S4TaTi in P2/m, monoclinic was studied in r²SCAN, where its width of the hyperbolic range of photon energy equals 0.46 eV, its chroma C* equals 19, its lightness L* equals 68, its redness a* equals -3, its yellowness b* equals 18 and its least plasma energy over polarisations equals 1.00 eV.

Within r2SCAN+rVV10, AsSi2TeZr2 in P4mm, tetragonal is found to have a width of the hyperbolic range of photon energy of 0.00 eV, a chroma C* of 3, a lightness L* of 76, a redness a* of 3, a yellowness b* of 0.00 and a least plasma energy over polarisations of 2.21 eV.